Within DFT (PBEsol), Eu2Zn4Si3Ge in Amm2 is found to have a magnetic moment of 1.4 μB per atom.

Within DFT (PBEsol), LaCeCu2Si2 in P-3m1 (1 + 1 superlattice) is found to have a magnetic moment of 0.1 μB per atom.

Ni2Au in P-3m1 was studied in DFT (PBEsol), where its magnetic moment equals 0.4 μB per atom.

Within WC, Fe2ZnSi in P4/mmm is found to have a magnetic moment of 0.3 μB per atom.